Calculated properties

We ran DFT-r2SCAN on the substitutional-interstitial Si-O pair (Si on the Ru site) in Ru [P6₃/mmc] (supercell of 96 sites, pair distance 2.94 Å, 3 shared host neighbours, O with 4 neighbouring Ru) and found that its change in the relaxation volume on pairing is 0.2 Å³, its largest displacement of a host atom is 0.42 Å, its Bader charge of Si is 0.34 e, its shortest Si-Ru distance is 2.57 Å, its displacement of Si off the lattice site is 0.11 Å and its Bader charge of O is -0.95 e.

We ran DFT-r2SCAN on the substitutional-interstitial Co-O pair (Co on the Cu site) in Cu [Fm3̄m] (supercell of 108 sites, pair distance 1.91 Å, 4 shared host neighbours, O with 5 neighbouring Cu) and found that its change in the relaxation volume on pairing is -0.7 Å³, its largest displacement of a host atom is 0.18 Å, its Bader charge of Co is 0.35 e, its shortest Co-Cu distance is 2.46 Å, its displacement of Co off the lattice site is 0.15 Å and its Bader charge of O is -1.14 e.